formula  space group  theory  bulk modulus K [GPa]
monoclinic Rh4GeSb3  Pm, No. 6  DFT-r2SCAN  153
tetragonal Y2RuPt3Ga4 intermetallic  P-4m2, No. 115  DFT-r2SCAN  141
cubic Pr3Tl intermetallic  Pm-3m, No. 221  DFT-r2SCAN  41
rhombohedral RhTe6I3  R-3c, No. 167  r2SCAN+rVV10  20
tetragonal HfTe (hafnium telluride)  P4/nmm, No. 129  r2SCAN+rVV10  54
tetragonal SrMgSn intermetallic  P4/nmm, No. 129  DFT-r2SCAN  39
tetragonal Ta3Fe intermetallic  P4/mmm, No. 123  DFT-r2SCAN  203
rhombohedral Y3AgZn8 intermetallic  R3m, No. 160  DFT-r2SCAN  79
hexagonal SmK3Si2O7  P63/mcm, No. 193  DFT-r2SCAN  90
tetragonal Sc2PtAg intermetallic  P4/mmm, No. 123  DFT-r2SCAN  112
Sc4CO2N  I4/mmm  DFT-r2SCAN  194
monoclinic Mg2Ag2TeO6  C2/m, No. 12  DFT-r2SCAN  84
orthorhombic Sr2Pt2Zn intermetallic  Immm, No. 71  DFT-r2SCAN  72
monoclinic CuZnF5 (copper zinc fluoride)  P21/c, No. 14  DFT-r2SCAN  56
BaMn3Fe3O11  Cmcm  r2SCAN+U  178
tetragonal Hf2MoIr intermetallic  P4/mmm, No. 123  DFT-r2SCAN  198